Relaxed structures from a DFT study of a Si vacancy near the interface of SiO2 on Si(111)

They can include metastable forms and reference structures, such as a clean host or a free molecule. Learned potentials proposed many of the starting structures, and made any amorphous part.

A periodic cell (H6O85Si181, charge -2), relaxed in r2SCAN:
272
Lattice="11.5491 0 0 0 13.3358 0 -0.2515 0.7446 30.4363" pbc="T T T"
Si 7.643 0.215 0.633
Si 9.536 3.632 0.582
Si 11.402 0.31 0.679
Si 5.602 10.379 0.73
Si 3.77 0.418 0.8
Si 1.935 3.489 0.752
Si 5.674 3.626 0.83
Si 0.008 6.96 0.801
Si 3.749 6.961 0.774
Si 1.835 10.313 0.757
Si 9.572 10.415 0.783
Si 7.612 6.914 0.894
Si 7.634 2.456 1.387
Si 11.462 2.519 1.444
Si 7.598 9.242 1.41
Si 1.88 5.752 1.515
Si 9.594 5.822 1.5
Si 3.743 9.183 1.539
Si 11.456 9.214 1.546
Si 1.824 12.563 1.454
Si 5.683 12.571 1.525
Si 5.662 5.84 1.607
Si 9.532 12.654 1.696
Si 3.808 2.539 1.76
Si 7.8 2.159 3.761
Si 11.298 2.236 3.812
Si 7.649 9.32 3.81
Si 1.832 12.506 3.837
Si 1.799 5.763 3.875
Si 5.755 5.776 3.934
Si 9.583 5.775 3.857
Si 3.76 9.106 3.885
Si 11.393 9.333 3.893
Si 5.675 12.48 3.889
Si 3.791 2.524 4.051
Si 9.523 0.226 4.193
Si 1.815 1.388 4.624
Si 5.74 1.364 4.647
Si 7.707 4.503 4.566
Si 11.441 4.528 4.604
Si 1.766 8.06 4.608
Si 5.765 8.068 4.625
Si 9.52 8.064 4.591
Si 3.741 11.347 4.624
Si 7.761 11.625 4.604
Si 11.308 11.676 4.631
Si 3.776 4.764 4.721
Si 9.548 1.177 6.723
Si 7.663 4.626 6.927
Si 7.604 11.357 6.949
Si 1.81 1.323 6.993
Si 5.738 1.321 7
Si 11.452 4.63 6.956
Si 3.774 4.686 7.048
Si 1.833 8 6.961
Si 5.713 8.018 6.981
Si 9.536 8.028 6.962
Si 3.76 11.341 6.988
Si 11.473 11.376 6.966
Si 9.549 3.416 7.647
Si 5.724 3.556 7.745
Si 7.631 6.867 7.739
Si 11.454 6.875 7.729
Si 1.821 10.222 7.744
Si 9.539 10.258 7.747
Si 3.771 0.239 7.764
Si 7.664 0.217 7.778
Si 11.419 0.231 7.799
Si 1.834 3.551 7.769
Si 3.772 6.916 7.763
Si 5.701 10.239 7.764
Si 9.552 3.527 10.024
Si 1.846 3.561 10.12
Si 5.732 3.564 10.094
Si -0.072 6.893 10.095
Si 3.777 6.908 10.114
Si 7.626 6.891 10.112
Si 1.825 10.213 10.1
Si 5.7 10.238 10.123
Si 9.55 10.242 10.118
Si 7.624 13.55 10.122
Si 3.775 13.566 10.137
Si 11.451 13.557 10.149
Si 9.558 5.76 10.847
Si 7.649 2.434 10.883
Si 3.797 2.483 10.879
Si 11.453 2.453 10.887
Si 1.857 5.785 10.902
Si 5.69 5.776 10.9
Si 3.761 9.129 10.883
Si 7.631 9.127 10.905
Si 11.452 9.105 10.931
Si 1.833 12.43 10.885
Si 5.703 12.453 10.935
Si 9.522 12.451 10.963
Si 7.664 2.439 13.233
Si -0.085 2.463 13.231
Si 3.815 2.513 13.23
Si 9.578 5.794 13.207
Si 3.76 9.128 13.224
Si 1.832 12.416 13.231
Si 1.873 5.791 13.268
Si 5.688 5.771 13.265
Si -0.102 9.103 13.315
Si 7.637 9.139 13.273
Si 5.702 12.458 13.303
Si 9.502 12.46 13.338
Si 1.883 1.345 13.847
Si 7.662 4.67 13.944
Si 5.716 1.379 14.025
Si -0.06 4.68 14.027
Si 5.693 8.018 13.956
Si 3.764 11.331 14.038
Si 9.571 1.362 14.124
Si 1.863 8.008 14.059
Si 9.508 7.978 14.122
Si 11.428 11.344 14.072
Si 3.766 4.703 14.178
Si 7.587 11.328 14.194
Si 1.927 1.33 16.133
Si 7.691 4.645 16.264
Si 5.691 8.026 16.276
Si 5.715 1.399 16.372
Si -0.026 4.697 16.378
Si 1.88 8.02 16.419
Si 3.737 11.325 16.386
Si 11.376 11.346 16.435
Si 9.605 1.391 16.523
Si 9.473 7.93 16.527
Si 3.77 4.719 16.63
Si 7.546 11.317 16.625
Si 3.798 13.568 17.041
Si 1.765 10.258 17.113
Si 0.07 13.607 17.085
Si 1.812 3.44 17.155
Si 5.795 3.629 17.173
Si 7.446 6.778 17.175
Si -0.044 6.913 17.183
Si 7.606 13.633 17.19
Si 9.613 3.662 17.255
Si 3.851 7.035 17.324
Si 5.555 10.139 17.293
Si 9.491 10.149 17.319
H 3.753 13.601 18.522
O 1.523 2.993 18.741
O 6.912 6.464 18.737
O 0.55 13.778 18.672
O 7.42 0.535 18.82
O 6.12 3.872 18.79
O 1.647 10.295 18.751
O 9.727 3.896 18.901
O 4.137 7.424 18.936
O 5.242 9.836 18.915
O 9.559 9.938 18.974
Si 0.148 6.816 19.512
Si 1.205 1.631 19.56
Si 6.549 5.169 19.672
H 1.181 5.831 19.912
Si 4.536 8.711 19.876
O 10.23 6.276 20.057
O 0.587 8.276 20.136
O 7.987 11.679 20.101
Si 9.511 4.817 20.227
Si 1.609 9.546 20.172
Si 8.036 13.287 20.177
O 2.554 1.105 20.28
Si 8.908 10.382 20.384
O 9.55 13.801 20.362
O 7.916 4.888 20.49
O 3.135 9.169 20.549
O 0.142 1.915 20.74
O 5.302 5.386 20.699
O 7.985 9.246 21.063
O 5.53 8.49 21.164
O 1.118 10.635 21.252
O 7.219 13.798 21.44
Si 10.651 0.903 21.454
O 10.138 4.166 21.549
O 10.053 10.73 21.451
O 4.79 1.406 21.554
Si 3.191 1.481 21.707
Si -0.115 11.294 22.042
O -0.136 12.906 21.95
O 2.739 2.979 22.143
Si 6.713 9.172 22.065
Si 5.189 5.535 22.309
Si 6.046 0.893 22.42
O 1.392 6.859 22.628
O 6.314 10.646 22.611
O 10.027 1.785 22.669
O 6.64 6.12 22.693
O 3.942 6.469 22.797
Si 10.442 3.351 22.896
O 2.677 13.788 22.855
H 0.616 7.277 23.004
O 5.12 4.127 23.102
O 0.441 3.428 23.255
O 5.59 12.999 23.332
O 6.611 2.033 23.398
Si 2.006 3.4 23.535
O 7.114 8.428 23.468
O 0.002 10.852 23.577
Si 2.552 6.368 23.654
Si 6.056 11.577 23.908
Si 7.038 6.912 24.031
O 2.448 4.825 24.088
Si 6.002 3.299 24.174
O 9.713 4.026 24.154
Si 2.292 0.716 24.418
O 8.445 6.35 24.632
O 2.375 2.307 24.665
O 0.767 13.612 24.655
O 7.239 4.09 24.808
O 4.828 11.054 24.812
O 7.354 11.747 24.874
H 9.876 13.097 24.858
Si 0.723 10.61 24.992
O 2.306 10.898 24.952
Si 8.66 4.787 25.088
O 5.818 6.641 25.079
O 2.354 7.157 25.062
O 0.584 9.051 25.332
O 5.043 2.881 25.398
O 3.325 13.257 25.369
Si 3.558 11.669 25.604
Si 11.118 13.099 25.627
Si 1.467 7.971 26.15
O 0.026 11.592 26.067
Si 7.544 12.022 26.471
O 9.097 4.697 26.636
Si 5.756 6.311 26.675
O 7.497 13.602 26.792
O 10.958 0.714 26.902
Si 5.104 3.293 26.968
O 0.328 7.203 27.026
O 8.948 11.38 26.961
O 5.833 4.744 27.053
O 7.049 7.106 27.186
O 2.491 8.629 27.215
O 3.763 11.448 27.191
O 4.371 6.827 27.287
O 6.357 11.306 27.268
O 3.639 3.366 27.607
O 5.921 2.162 27.762
O 8.483 2.446 27.8
O 10.931 3.196 27.824
O 1.57 1.827 27.905
Si 9.416 3.748 27.922
O 10.626 9.469 27.878
Si 7.31 1.373 27.967
Si -0.028 1.7 28.046
O 4.917 9.248 28.039
Si 5.027 10.858 28.033
O 9.46 7.14 28.14
Si 10.899 7.876 28.149
Si 3.778 8.109 28.06
Si 9.306 10.377 28.188
Si 7.961 7.716 28.346
O 8.065 9.329 28.306
Si 2.688 2.676 28.715
O 9.201 4.481 29.344
O 7.335 14.028 29.42
O 11.09 1.06 29.454
O 9.441 11.229 29.547
O 5.071 11.374 29.543
O 3.502 1.606 29.624
O 1.986 3.862 29.581
O 0.013 7.694 29.595
O 3.392 7.701 29.554
O 7.247 7.306 29.712
H 1.593 10.978 29.699
H 5.249 4.406 29.783

A periodic cell (H6O85Si181, charge -2), relaxed in r2SCAN:
272
Lattice="11.5491 0 0 0 13.3358 0 -0.2515 0.7446 30.4363" pbc="T T T"
Si 9.533 3.558 0.595
Si 7.798 13.116 0.567
Si 11.324 13.259 0.592
Si 3.733 6.824 0.738
Si 1.865 10.216 0.748
Si 5.589 10.268 0.737
Si 9.632 11.322 0.713
Si 3.798 0.377 0.775
Si 1.859 3.378 0.77
Si 5.765 3.47 0.836
Si 11.476 7.068 0.791
Si 7.607 6.976 0.885
Si 7.707 9.352 1.338
Si 7.734 2.199 1.37
Si 11.384 2.26 1.401
Si 1.879 12.474 1.412
Si 1.789 5.715 1.472
Si 5.702 5.745 1.548
Si 9.568 5.8 1.474
Si 3.745 9.051 1.513
Si 11.326 9.416 1.462
Si 5.696 12.474 1.491
Si 3.816 2.497 1.734
Si 9.552 12.365 3.522
Si 7.593 9.154 3.715
Si 7.68 2.376 3.758
Si 11.433 2.402 3.782
Si 1.85 5.737 3.834
Si 9.57 5.782 3.824
Si 11.46 9.155 3.801
Si 1.837 12.436 3.789
Si 5.71 12.441 3.845
Si 5.685 5.769 3.884
Si 3.769 9.093 3.857
Si 3.789 2.44 4.026
Si 9.554 1.192 4.545
Si 1.815 1.309 4.624
Si 5.746 1.315 4.645
Si 7.642 4.625 4.558
Si 11.465 4.627 4.6
Si 1.816 7.987 4.578
Si 5.72 8.014 4.608
Si 9.518 8.034 4.555
Si 3.762 11.337 4.607
Si 7.679 11.351 4.566
Si 11.417 11.372 4.581
Si 3.768 4.678 4.696
Si 9.55 1.301 6.917
Si 7.637 4.656 6.926
Si 1.84 7.991 6.937
Si 9.536 8.01 6.931
Si 7.629 11.327 6.929
Si 11.467 11.34 6.937
Si 1.826 1.314 6.987
Si 5.727 1.32 6.992
Si 3.772 4.676 7.027
Si 11.472 4.652 6.957
Si 5.704 8.007 6.964
Si 3.768 11.328 6.97
Si 9.545 3.53 7.717
Si 5.719 3.554 7.742
Si 7.623 6.883 7.741
Si 11.462 6.888 7.727
Si 1.827 10.213 7.73
Si 5.706 10.23 7.749
Si 9.548 10.228 7.746
Si 3.775 0.219 7.76
Si 7.641 0.197 7.757
Si 11.448 0.204 7.775
Si 1.839 3.545 7.763
Si 3.769 6.906 7.758
Si 1.847 3.558 10.114
Si 5.73 3.562 10.09
Si 9.549 3.561 10.074
Si -0.069 6.897 10.093
Si 3.776 6.898 10.107
Si 7.623 6.897 10.112
Si 1.829 10.207 10.087
Si 5.703 10.233 10.11
Si 9.553 10.232 10.115
Si 7.631 13.545 10.109
Si 11.45 13.548 10.132
Si 3.776 13.564 10.13
Si 7.645 2.432 10.88
Si 11.455 2.449 10.879
Si 3.797 2.479 10.875
Si 1.855 5.783 10.899
Si 5.691 5.774 10.898
Si 9.558 5.788 10.871
Si 3.764 9.123 10.87
Si 7.631 9.128 10.907
Si 11.457 9.105 10.932
Si 1.836 12.424 10.873
Si 5.705 12.449 10.923
Si 9.525 12.443 10.955
Si 7.662 2.437 13.232
Si -0.086 2.459 13.225
Si 3.815 2.513 13.225
Si 9.576 5.805 13.224
Si 3.76 9.125 13.212
Si 1.831 12.415 13.22
Si 1.87 5.788 13.263
Si 5.689 5.77 13.262
Si -0.102 9.104 13.315
Si 7.637 9.141 13.274
Si 5.703 12.461 13.293
Si 9.503 12.459 13.332
Si 1.883 1.343 13.839
Si 7.66 4.669 13.947
Si 5.692 8.018 13.949
Si 5.714 1.378 14.024
Si -0.063 4.677 14.022
Si 3.765 11.33 14.024
Si 9.569 1.36 14.122
Si 1.863 8.007 14.052
Si 9.507 7.987 14.135
Si 11.43 11.345 14.068
Si 3.765 4.703 14.17
Si 7.585 11.331 14.189
Si 1.926 1.331 16.124
Si 7.691 4.645 16.268
Si 5.689 8.026 16.267
Si 5.712 1.402 16.372
Si -0.031 4.697 16.372
Si 1.877 8.018 16.41
Si 3.737 11.323 16.373
Si 11.378 11.35 16.429
Si 9.601 1.391 16.523
Si 9.47 7.939 16.539
Si 3.769 4.722 16.617
Si 7.54 11.323 16.617
Si 3.795 13.566 17.034
Si 1.812 3.445 17.14
Si 1.765 10.256 17.105
Si 0.07 13.611 17.078
Si 5.79 3.633 17.172
Si 7.442 6.781 17.176
Si -0.046 6.911 17.18
Si 7.6 13.636 17.195
Si 9.612 3.661 17.26
Si 3.848 7.035 17.313
Si 5.553 10.136 17.287
Si 9.487 10.165 17.314
H 3.745 13.591 18.514
O 1.526 3.003 18.725
O 6.897 6.471 18.732
O 1.66 10.287 18.742
O 0.557 13.787 18.66
O 7.411 0.538 18.823
O 6.1 3.881 18.788
O 9.731 3.89 18.905
O 4.133 7.418 18.923
O 5.243 9.827 18.906
O 9.55 9.991 18.969
Si 1.209 1.643 19.547
Si 0.153 6.808 19.51
Si 6.536 5.176 19.672
H 1.187 5.823 19.906
Si 4.543 8.698 19.87
O 10.235 6.269 20.055
O 0.593 8.271 20.122
O 7.965 11.706 20.145
Si 9.507 4.815 20.231
Si 1.618 9.54 20.165
Si 8.034 13.316 20.189
O 2.561 1.12 20.26
O 9.559 13.811 20.338
Si 8.9 10.41 20.387
O 7.911 4.893 20.473
O 3.144 9.161 20.544
O 0.142 1.934 20.72
O 5.297 5.397 20.705
O 7.989 9.25 21.037
O 5.546 8.46 21.146
O 1.121 10.628 21.241
Si 10.661 0.91 21.432
O 10.054 10.743 21.446
O 7.25 0.547 21.452
O 4.802 1.425 21.525
O 10.112 4.17 21.564
Si 3.203 1.499 21.685
O -0.113 12.915 21.905
Si -0.107 11.305 22.024
O 2.746 2.997 22.118
Si 6.728 9.145 22.051
Si 5.194 5.54 22.319
Si 6.034 0.898 22.419
O 1.414 6.89 22.608
O 6.298 10.601 22.606
O 10.035 1.778 22.656
O 6.66 6.099 22.691
O 3.958 6.485 22.82
O 2.699 13.802 22.831
Si 10.444 3.343 22.9
H 0.637 7.314 22.978
O 5.12 4.125 23.096
O 0.447 3.429 23.227
O 5.573 12.954 23.253
O 7.17 8.4 23.44
O 6.532 1.995 23.476
Si 2.013 3.413 23.512
O 0.005 10.883 23.561
Si 2.551 6.388 23.654
Si 6.041 11.557 23.885
Si 7.078 6.893 24.023
O 2.439 4.84 24.067
Si 5.974 3.312 24.202
O 9.731 3.989 24.181
Si 2.306 0.727 24.393
O 2.391 2.319 24.638
O 8.474 6.318 24.639
O 0.78 13.619 24.608
O 7.249 4.07 24.8
O 4.816 11.055 24.801
O 7.338 11.744 24.845
H 9.88 13.134 24.816
Si 0.717 10.643 24.983
O 2.299 10.923 24.951
Si 8.669 4.755 25.106
O 5.858 6.642 25.07
O 2.312 7.165 25.063
O 0.569 9.085 25.314
O 3.338 13.272 25.348
O 5.007 2.999 25.447
Si 3.557 11.684 25.602
Si 11.122 13.133 25.585
O 0.013 11.63 26.047
Si 1.438 8.004 26.146
Si 7.522 12.032 26.444
O 9.081 4.649 26.66
Si 5.786 6.39 26.679
O 7.451 13.624 26.724
O 10.982 0.775 26.838
O 8.929 11.411 26.939
Si 5.146 3.391 27.017
O 0.281 7.282 27.032
O 5.907 4.832 27.102
O 4.359 6.859 27.229
O 7.013 7.299 27.173
O 2.474 8.652 27.204
O 6.338 11.315 27.248
O 3.758 11.468 27.189
O 3.698 3.458 27.698
O 1.63 1.87 27.803
O 5.977 2.237 27.753
Si 7.31 1.354 27.943
O 8.548 2.368 27.859
O 10.962 3.204 27.855
Si 9.431 3.708 27.947
Si 0.036 1.71 28.005
Si 3.759 8.114 28.04
O 4.891 9.258 28.043
O 10.621 9.584 27.965
Si 5.019 10.868 28.036
O 9.419 7.251 28.1
Si 10.865 7.973 28.158
Si 9.313 10.531 28.263
Si 7.938 7.853 28.361
O 8.082 9.465 28.445
Si 2.709 2.675 28.707
O 11.239 1.015 29.402
O 9.196 4.452 29.361
O 7.258 13.936 29.354
O 3.375 7.646 29.519
O 9.47 11.526 29.51
O 3.5 1.572 29.6
O 1.939 3.797 29.602
O -0.027 7.713 29.596
O 5.071 11.357 29.552
O 7.23 7.356 29.702
H 1.638 10.914 29.688
H 5.326 4.257 29.793

A periodic cell (H6O85Si181, charge -2), relaxed in r2SCAN:
272
Lattice="11.5491 0 0 0 13.3358 0 -0.2515 0.7446 30.4363" pbc="T T T"
Si 11.511 0.141 0.355
Si 9.52 3.462 0.484
Si 1.957 3.346 0.741
Si 3.773 6.796 0.734
Si 1.715 10.061 0.739
Si 5.646 10.194 0.717
Si 3.795 0.257 0.752
Si 11.534 6.89 0.808
Si 5.75 3.348 0.901
Si 7.567 6.841 0.885
Si 11.425 2.321 1.345
Si 9.552 5.681 1.396
Si 7.712 9.143 1.379
Si 1.821 12.339 1.364
Si 7.75 2.18 1.492
Si 1.854 5.632 1.467
Si 3.721 9.046 1.476
Si 11.207 9.113 1.463
Si 8.017 13.056 1.529
Si 5.682 5.632 1.572
Si 5.715 12.367 1.579
Si 3.803 2.353 1.76
Si 7.515 9.089 3.736
Si 1.689 12.415 3.74
Si 9.211 12.5 3.658
Si 7.582 2.445 3.849
Si 11.37 2.393 3.753
Si 1.791 5.713 3.83
Si 9.499 5.734 3.774
Si 3.678 9.072 3.83
Si 11.352 9.085 3.775
Si 5.605 5.759 3.902
Si 5.519 12.396 3.915
Si 3.71 2.403 4.046
Si 11.233 11.352 4.439
Si 1.724 1.276 4.613
Si 9.454 1.297 4.631
Si 11.397 4.609 4.587
Si 7.562 4.666 4.613
Si 1.731 7.968 4.582
Si 5.618 8.003 4.623
Si 9.437 7.973 4.567
Si 3.577 11.293 4.628
Si 7.459 11.274 4.642
Si 5.663 1.287 4.68
Si 3.695 4.652 4.709
Si 1.767 7.961 6.94
Si 9.456 7.963 6.939
Si 11.327 11.327 6.853
Si 1.736 1.282 6.982
Si 5.642 1.294 7.021
Si 9.474 1.3 6.984
Si 3.696 4.644 7.039
Si 11.402 4.628 6.951
Si 7.562 4.652 6.969
Si 5.612 7.977 6.979
Si 3.643 11.3 6.985
Si 7.52 11.287 6.988
Si 9.476 3.531 7.748
Si 11.391 6.861 7.732
Si 1.691 10.192 7.704
Si 9.459 10.188 7.74
Si 3.684 0.192 7.768
Si 1.761 3.512 7.762
Si 5.645 3.532 7.761
Si 3.685 6.871 7.777
Si 7.537 6.871 7.772
Si 5.585 10.198 7.768
Si 7.557 13.507 7.778
Si 11.368 13.498 7.773
Si 1.781 3.529 10.116
Si 5.666 3.538 10.106
Si 9.488 3.542 10.1
Si 3.708 6.865 10.119
Si 7.553 6.876 10.136
Si 11.417 6.867 10.099
Si 1.733 10.179 10.073
Si 5.618 10.205 10.126
Si 9.484 10.2 10.114
Si 3.702 13.537 10.137
Si 7.562 13.518 10.127
Si 11.382 13.51 10.132
Si 7.584 2.407 10.892
Si 11.396 2.414 10.878
Si 3.733 2.451 10.877
Si 5.627 5.749 10.912
Si 1.792 5.753 10.903
Si 9.493 5.768 10.885
Si 3.677 9.093 10.865
Si 7.558 9.107 10.914
Si 11.383 9.071 10.94
Si 1.768 12.39 10.872
Si 5.634 12.422 10.927
Si 9.46 12.409 10.957
Si 7.616 2.407 13.245
Si 11.416 2.424 13.223
Si 3.767 2.484 13.227
Si 9.522 5.779 13.237
Si 3.702 9.09 13.209
Si 1.776 12.381 13.217
Si 5.64 5.739 13.271
Si 1.821 5.755 13.266
Si 7.582 9.114 13.282
Si 11.389 9.071 13.324
Si 5.649 12.431 13.297
Si 9.449 12.426 13.335
Si 1.839 1.308 13.828
Si 5.669 1.349 14.023
Si -0.111 4.643 14.012
Si 7.611 4.639 13.958
Si 5.642 7.985 13.952
Si 3.713 11.294 14.011
Si 9.53 1.324 14.124
Si 1.811 7.975 14.05
Si 9.451 7.958 14.148
Si 11.381 11.314 14.065
Si 3.721 4.671 14.17
Si 7.534 11.302 14.193
Si 1.903 1.301 16.11
Si 7.658 4.609 16.28
Si 5.66 7.984 16.275
Si 5.683 1.369 16.37
Si -0.062 4.664 16.357
Si 1.844 7.988 16.407
Si 3.701 11.286 16.355
Si 11.348 11.325 16.424
Si 9.587 1.353 16.525
Si 3.743 4.69 16.612
Si 9.427 7.907 16.555
Si 7.507 11.292 16.623
Si 3.769 13.525 17.016
Si 1.788 3.42 17.118
Si 1.732 10.226 17.098
Si 0.064 13.58 17.085
Si 5.758 3.595 17.183
Si 9.589 3.625 17.247
Si 7.405 6.736 17.209
Si -0.079 6.878 17.164
Si 7.578 13.609 17.188
Si 3.813 6.998 17.309
Si 5.516 10.103 17.273
Si 9.465 10.142 17.315
H 3.718 13.53 18.495
O 1.509 2.99 18.707
O 1.625 10.275 18.737
O 0.596 13.754 18.659
O 7.4 0.527 18.818
O 6.062 3.829 18.805
O 6.871 6.406 18.771
O 9.721 3.855 18.892
O 4.102 7.372 18.924
O 5.188 9.801 18.89
O 9.564 9.995 18.974
Si 1.246 1.622 19.531
Si 0.1 6.794 19.491
Si 6.518 5.104 19.707
H 1.116 5.808 19.931
Si 4.495 8.669 19.852
O 10.167 6.268 20.014
O 0.536 8.26 20.101
O 7.981 11.711 20.15
O 2.635 1.157 20.224
Si 9.5 4.787 20.21
Si 1.574 9.517 20.153
Si 8.064 13.319 20.168
O 9.596 13.805 20.28
Si 8.896 10.4 20.386
O 7.906 4.806 20.493
O 3.097 9.124 20.53
O 0.194 1.89 20.722
O 5.292 5.293 20.772
O 7.952 9.243 20.992
O 5.505 8.444 21.125
O 1.086 10.601 21.241
Si 10.67 0.897 21.406
O 7.331 0.57 21.454
O 4.901 1.489 21.502
O 10.204 4.178 21.517
O 10.026 10.701 21.487
Si 3.298 1.555 21.633
O -0.146 12.893 21.92
Si 6.686 9.16 21.999
Si -0.129 11.283 22.037
O 2.841 3.06 22.056
Si 6.121 0.955 22.413
Si 5.213 5.519 22.379
O 6.254 10.634 22.516
O 10.015 1.791 22.603
O 1.479 7.04 22.584
O 6.68 6.121 22.668
Si 10.512 3.332 22.846
O 2.813 13.851 22.784
O 3.987 6.487 22.862
H 0.686 7.445 22.94
O 0.518 3.26 23.179
O 5.153 4.167 23.279
O 5.654 13.016 23.26
Si 2.078 3.425 23.449
O 7.122 8.451 23.409
O 6.64 2.059 23.454
Si 2.551 6.439 23.645
O 0.02 10.89 23.583
Si 6.07 11.571 23.817
O 2.341 4.889 23.997
Si 7.128 6.937 23.976
O 9.881 4.077 24.121
Si 2.443 0.781 24.347
Si 6.13 3.341 24.274
O 8.582 6.426 24.501
O 0.908 13.689 24.548
O 2.572 2.375 24.579
O 7.421 4.15 24.772
O 4.864 11.079 24.765
O 7.394 11.666 24.757
H 9.99 13.282 24.839
O 2.35 10.985 24.924
Si 8.828 4.888 25.018
Si 0.768 10.706 24.992
O 5.977 6.62 25.082
O 2.299 7.173 25.077
O 3.438 13.31 25.327
O 0.63 9.165 25.387
O 5.331 2.929 25.613
Si 3.622 11.717 25.579
Si 11.263 13.25 25.553
O 0.097 11.739 26.041
Si 1.469 8.033 26.176
Si 7.584 12.014 26.336
O 7.57 13.626 26.522
O 9.316 4.942 26.563
Si 5.95 6.404 26.696
O 11.21 0.919 26.799
O 8.974 11.378 26.867
O 8.804 2.539 27.128
O 0.279 7.359 27.055
O 7.131 7.404 27.133
Si 5.518 3.375 27.165
O 6.194 4.866 27.17
O 4.504 6.829 27.246
O 2.561 8.606 27.219
O 6.394 11.388 27.212
O 3.821 11.48 27.167
O 1.915 2.144 27.54
Si 7.78 1.424 27.66
O 11.159 3.394 27.735
Si 9.598 3.824 27.718
Si 0.342 1.95 27.831
O 6.401 2.242 27.931
O 4.096 3.457 27.886
Si 3.867 8.088 28.032
O 4.968 9.269 28.002
Si 5.091 10.881 28.006
O 10.652 9.654 28.076
O 9.455 7.324 28.247
Si 10.91 8.03 28.23
Si 9.323 10.591 28.255
Si 7.961 7.924 28.406
O 8.101 9.54 28.511
Si 2.921 2.709 28.689
O 8.408 0.755 28.978
O 9.154 4.225 29.23
O 0.244 1.3 29.285
O 9.415 11.713 29.428
O 3.487 7.628 29.513
O 5.174 11.35 29.534
O 3.496 1.473 29.58
O 2.103 3.804 29.577
O 0.083 7.696 29.615
O 7.154 7.38 29.671
H 1.503 10.8 29.678
H 5.371 4.146 29.86
Si 9.146 13.184 30.148
